We ran HISS on a Mg dopant on a Si site in beta-Si3N4 (M_tot = 2 μ_B at q = 0, M_tot = 1 μ_B at q = -1) (remark: such values missed their lab check) and found that its effective phonon energy at charge 0, 0/-1 configuration coordinate is 67 meV, its lattice relaxation energy in charge state -1, starting from the relaxed structure of charge state 0 is 1.01 eV, its Huang–Rhys factor in charge state -1, starting from the geometry of charge state 0 is 12, its effective phonon energy at charge -1, 0/-1 configuration coordinate is 75 meV and its FWHM at 0 K of the luminescence from electron capture by a centre of charge 0 is 0.69 eV.
When a freestanding Al2O3 thin film with (100) surfaces and 6 cation layers derived from the bulk θ structure (C2/m) (11.8 × 2.9 × 5.6 Å cell setting, 2×1 lateral supercell, uptake of 2 NH3 per 33 Å² of each surface) is calculated with r²SCAN+rVV10 (remark: not checked against measurements; some molecules are loosely bound and turn easily; sensitive to the arrangement of H), the size of the vacuum-level shift from one face to the other is 0.00 eV and the ionisation energy minus that of the adsorbate-free film (taken from the bulk valence band edge, mean of both sides) is -2.06 eV.
We ran r²SCAN + T-matrix and Boltzmann transport on a W dopant on a Ga site in GaP (-1 charge state, 1 × 10²⁰ defects per cm³, excluding phonon scattering by free carriers) (remark: this method missed its lab check on dopants that give free carriers; the defect's scattering is probably a little low) and found that its mode-averaged phonon-defect scattering rate at 0.5 THz with only the interatomic force constants (IFCs) perturbed is 0.0027 ns⁻¹, its mode-averaged phonon-defect scattering rate at 1 THz with only the interatomic force constants (IFCs) perturbed is 0.039 ns⁻¹, its mode-averaged phonon-defect scattering rate at 1.5 THz with only the interatomic force constants (IFCs) perturbed is 0.20 ns⁻¹, its mode-averaged phonon-defect scattering rate at 2 THz with only the interatomic force constants (IFCs) perturbed is 1.2 ns⁻¹ and its mode-averaged phonon-defect scattering rate at 3 THz with only the interatomic force constants (IFCs) perturbed is 23 ns⁻¹.
When an O atom (bonded to 2 In and 1 Ga; 3.01 Å from the defect) at an O vacancy holding one H (charge +1; as H on metal; the missing O was bonded to 3 In and 1 Ga; nearest metals In at 2.2 Å, Ga at 2.3 Å, In at 2.3 Å, In at 2.7 Å and Ga at 3.6 Å) in InGaZnO4 with an amorphous structure is calculated with r²SCAN (remark: such values missed their lab check; a learned potential made the glass), the ¹⁷O quadrupolar coupling constant C_Q is 3.90 MHz and the η (EFG) is 0.37.
When MoOBr2(ads) → MoOBr(ads) + Br(ads) on hexagonal MoSi2(10-11) (Si termination) is calculated with rev-vdW-DF2 (remark: this method puts whole depositions too far uphill; the surface itself rearranges), the reaction energy with each species adsorbed separately is -0.08 eV.
When a vacancy of Ge in diamond-cubic Ge (space group Fd-3m) (at the measured lattice, charge -3, spin 1/2, about C1 symmetry, nucleus: Ge with 4 Ge at 2.46 to 2.54 Å, 5.57 Å from the atom with the most spin) is calculated with r²SCAN on HSE06 geometries (remark: probably depends on the cell's size; sensitive to the k-mesh), the ∫(ρ↑ − ρ↓) dV over the atom's Voronoi cell is 0.060 electrons.
We ran CCSD(T)//ωB97X-D3(BJ) on gaseous SiOI2 (name: diiodooxosilicon) (remark: not checked against measurements) and found that its VEA is 0.77 eV, its EA_ad is 2.15 eV and its negative-ion vertical detachment energy is 2.99 eV.
We ran rev-vdW-DF2 on the reaction CHCHCH* → C2H2* + CH* on Si-terminated IrSi(011) (axes b < a < c) (remark: this method missed its lab check) and found that its reaction barrier measured from the adsorbed reactant is 1.81 eV.
We ran r²SCAN on r²SCAN+rVV10 geometries on the reaction Si-N + NH3 → Si-NH2 + H-N of one molecule with one Si-N bond in amorphous-phase Si4O5N2 (one representative bond, length 1.71 Å, reacting Si center with 1 O and 3 N neighbors, departing N with 3 Si at 113° and 119° relative to the bond) (remark: barely checked against measurements; a learned potential made the glass; other bonds change too; probably about 0.2 eV too low, to judge by coupled cluster on molecules; includes the molecule's move from another atom, where it may react more easily; the attacked bond doesn't fully break) and found that its activation energy Ea from the lowest-energy pre-reaction state at the bond is 2.55 eV.
We ran a collision-limit estimate on ωB97M(2)//PBE0-D3(BJ) on the gas-phase reaction TeCl(OMe) → TeCl + OMe (remark: not checked against measurements; spin-orbit coupling is treated only roughly) and found that its log10 of the upper limit to the high-pressure-limit rate constant (s⁻¹) at 200 °C is -7.4, its log10 of the upper limit to the high-pressure-limit rate constant (s⁻¹) at 300 °C is -3.1 and its log10 of the upper limit to the high-pressure-limit rate constant (s⁻¹) at 400 °C is 0.0.
When an O atom (bonded to 3 In and 1 Ga; 2.94 Å from the defect) at an O vacancy holding two H (charge +2; as one H on metal and a hydroxyl; the missing O was bonded to 2 In, 1 Ga and 1 Zn; nearest metals In at 1.6 Å, Ga at 2.4 Å, In at 2.5 Å, Zn at 2.8 Å and In at 3.7 Å) in amorphous InGaZnO_x (In/Ga/Zn molar ratio 4/1/1) is calculated with r²SCAN (remark: not checked against measurements; a learned potential made the glass; without the cell's charged background, about 0.2 eV higher per unit of positive charge; with the core hole its sign may differ), the initial-state O 1s core-level shift (CLS) from the mean O binding energy in the defect-free film is 0.02 eV and the O 1s binding energy shift in the initial-state approximation, relative to the same atom without the defect is 0.04 eV.
When the reaction Ti(C6H6)2(g) + AlH3(N(CH3)3)(g) → TiAl(s) + 11/6 C6H6(g) + N(CH3)3(g) + CH4(g) is calculated with rev-vdW-DF2 (remark: this method missed its lab check, putting depositions too far uphill), the ZPE-uncorrected reaction energy (electronic energies only) is -1.75 eV, the Gibbs free energy change at 200 °C for gaseous reactants and products each at 1 bar is -2.73 eV, the Gibbs free energy change at 300 °C for gaseous reactants and products each at 1 bar is -2.97 eV and the Gibbs free energy change at 400 °C for gaseous reactants and products each at 1 bar is -3.21 eV.
We ran PBE0-D3(BJ)//ωB97X-D3(BJ) on dissociative ionization of gaseous HNO3 into HONO + O⁺ + 2 e⁻ by electron impact (parent molecule: nitric acid) and found that its thermodynamic threshold (T = 0 K) is 17.18 eV.
When the aqueous conversion of [Fe(NO3)(H2O)5]⁺ (octahedral, quintet, ligand bound by 1 O) to [Fe(NO3)(H2O)4]⁺ (octahedral, quintet, ligand bound by 2 O) (balanced by liquid water; ligand, in any protonation state: nitrate) is calculated with LC-ωPBE-D3(BJ)/SMD//B3LYP-D4 with no outer waters (remark: not checked against measurements), the standard free energy change ΔG° at 25 °C is 4.4 kJ mol⁻¹.
When O_i defect in amorphous In-Ga-Zn oxide, cation ratio In:Ga:Zn = 3:1:1 (site relaxing to a peroxide at q = 0, first O: d(O–In) = 2.23, 2.26 Å, second O: d(O–In) = 2.08 Å, d(O–Ga) = 2.14 Å) is calculated with HISS (remark: a learned potential made the glass; not checked against measurements, and a related check on crystals missed; a single hole may be bound too weakly; one site in one model), the effective U parameter (correlation energy) is -1.16 eV.
We ran PBE0-D3(BJ)//ωB97X-D3(BJ) on F⁻ formation from gaseous SiFCl2I by electron-induced ion-pair dissociation, leaving SiCl2I⁺ (remark: not checked against measurements) and found that its thermodynamic threshold (T = 0 K) is 10.64 eV.
We ran transition-state theory on optB88-vdW//r²SCAN+rVV10 on (cyclopentadienyl)tris(dimethylamido)hafnium adsorbed on a full inhibitor layer of thiophene (bound by thiophene → C4H4S*; 2.5 per nm²) on clean Ru(0001) surface (1.57 nm² surface unit cell, gas-phase pressure of 10 Pa) (remark: not checked against measurements; with estimated vibrations) and found that its log10 of the fractional coverage of physisorbed or chemisorbed intact molecules in equilibrium with the gas at 250 °C, not counting reactions is -5.4.
When an Al atom (bonded to 6 O at 1.81 to 2.02 Å; 2.1 Å into the amorphous Al2O3 from the interface) in a stack of non-crystalline Al2O3 layer over a non-crystalline InGaZn4O7 underlayer is calculated with HSE (remark: one small model of the interface), the q_IAO(Al) in the ground state is 1.20 e.
When an O atom (of a hydroxyl; neighbours In at 2.23 Å (which has 6 O), In at 2.28 Å (6 O), In at 2.29 Å (6 O); H at 0.986 Å; 0.99 Å from the defect) at interstitial H (charge +1; as a hydroxyl; nearest metals In at 2.9 Å, In at 2.9 Å, In at 2.9 Å, In at 3.1 Å and In at 3.1 Å) in In2O3 with an amorphous structure (1 eV broadening, energies calibrated against the measured ZnO peak) is calculated with LAK with a full core hole on r²SCAN geometries (remark: not checked against measurements; a learned potential made the glass), the σ_peak of the O K-edge absorption (single peak) is 1.14 Mb.
When 3C-SiC (space group F-43m) is calculated with HSE06 (partly with r²SCAN force constants) + Boltzmann transport (3- and 4-phonon scattering) (remark: only informally compared with measurements), the phonon thermal conductivity of the isotopically pure crystal at 300 K is 640 W/m-K.
When an Ag interstitial in low quartz (SiO2) (charge +2, spin 1/2, about C2 symmetry, nucleus: Si with 4 O at 1.57 to 1.69 Å, 2.88 Å from the atom with the most spin, mean of 2 alike) is calculated with HSE (remark: the isotropic part lacks core polarization), the eigenvalue of A(²⁹Si) closest to zero is 6.23 MHz, the ²⁹Si A-tensor principal component of second-largest magnitude is 6.64 MHz and the largest-magnitude principal component of A(²⁹Si) is 7.49 MHz.
We ran ωB97X-D3(BJ) on the transition state of the gas-phase protolysis SiH2I2 + HCOOH → SiH2IOCHO + HI (singlet path) and found that its length of the Si-I bond being cleaved is 2.65 angstrom, its Si-I Mayer bond order (breaking bond) is 0.79, its length of the H-O bond being cleaved is 1.01 angstrom, its H-O Mayer bond order (breaking bond) is 0.83, its incipient Si–O bond distance is 1.88 angstrom and its Mayer bond order of the incipient Si···O bond is 0.61.
When an extra Co atom in amorphous InGaZnO4 (charge +2, mean over cells' lowest sites) is calculated with r²SCAN (remark: a learned potential made the glass), the Bader charge of Co is 1.35 e and the M_tot is 3 μB.
When an O atom (neighbours Zn at 1.99 Å (which has 4 O), In at 2.09 Å (4 O), In at 2.19 Å (5 O), Zn at 2.24 Å (5 O); 2.83 Å from the defect) at an O vacancy (charge +1; the missing O was bonded to 2 In, 1 Ga and 1 Zn; nearest metals Ga at 1.8 Å, In at 2.0 Å, Zn at 2.4 Å, In at 2.7 Å and In at 3.6 Å) in amorphous InGaZnO_x (In/Ga/Zn molar ratio 5/1/6) is calculated with HSE06 on r²SCAN geometries (remark: a learned potential made the glass; this form is never the stable one in HSE06), the Ns↑ − Ns↓ in the atom's PAW sphere is 0.004 electrons and the α minus β p-electron population in the atom's PAW sphere is 0.050 electrons.